Calculated properties

## Ca2Pd3Ga (R-3m), neutral Ga-on-Pd antisite, 24-atom cell, from the pure elements
PET-MAD-S 1.6 (machine-learned potential) results
formation energy E_f: 0.63 eV

## FeNi3 (P63/mmc), Mn substitutional on Fe, site fraction 1/6
HSE06 results
remark: doubtful: it includes the strain energy of another functional's geometry
substitution energy E_sub: -0.35 eV

## Po2Rb3Se2Ta (Fmm2), (110) facet, 17.0-Å-thick slab
SCAN+rVV10 results
ionization potential (IP): 4.93 eV

## O6PdPt2Sr (Cmmm), Cu substitutional on Pd, site fraction 1/4
r2SCAN results
net spin magnetization integrated over the cell: 0.995 Bohr magnetons
largest local spin magnetic moment μ_spin: 0.571 Bohr magnetons

## delafossite ScAgO2 (R-3m), (11-20) surface, 6.4 Å film
r2SCAN results
electron affinity χ: 2.46 eV

## HfTa3V8 (P3m1)
PET-MAD-S 1.6 (machine-learned potential) results
VRH shear modulus G: 58.13 GPa
polycrystalline Young's modulus (Hill): 154.6 GPa
single-crystal elastic constant C11: 231.1 GPa
single-crystal elastic constant C12: 112.8 GPa
single-crystal elastic constant C13: 117.4 GPa
single-crystal elastic constant C33: 208.1 GPa

## Ge2LaNdNi4Sb2 (Imma)
vdW-DF2 results
remark: doubtful: it includes the strain energy of another functional's geometry
E_form: -0.45 eV per atom

## In2S2Se, Sb substitutional on Se in a sheet, x_Sb = 25%
PBEsol+D3(BJ) results
remark: doubtful
net spin magnetization integrated over the cell: 0.313 Bohr magnetons
largest local spin magnetic moment μ_spin: 0.056 Bohr magnetons

## Rh4Sc (I4/m), (110) facet, 4.3-Å-thick slab
HSE06 results
remark: doubtful
WF: 4.23 eV

## BiN2Sc4Sn (P-6m2), P substitutional on N, site fraction 1/8
SevenNet-l3i5 (machine-learned potential) results
substitution energy E_sub: 1.25 eV

## CuGeP2, (110) film, about 8 Å thick (on the ordered crystal's own axes), with As for the outermost P
PBEsol results
avg. NN distance rNN: 2.252 Å
height difference Δz between the highest and lowest atoms: 6.409 Å
distance from a substituted site to the nearest host atom in the film: 2.335 Å

## SrRh2B2 (Fddd)
PBEsol results
density of states within about 0.4 eV of the Fermi energy: 0.239 states/eV per atom